Simulation summary

Calculations on a substitutional arsenic impurity next to a substitutional platinum impurity in diamond cubic Si (charge 0, spin 1/2, about Cs symmetry, nucleus: Si with 1 Pt at 2.31 Å and 3 Si at 2.33 to 2.39 Å, 2.31 Å from the atom with the most spin) with HSE (remark: rough, as it's sensitive to the k-mesh; the isotropic part lacks core polarization) yield a ²⁹Si isotropic hf coupling (Axx + Ayy + Azz)/3 of 15.5 MHz and a ²⁹Si anisotropic hyperfine parameter b (with A∥ = a + 2b) of 0.28 MHz.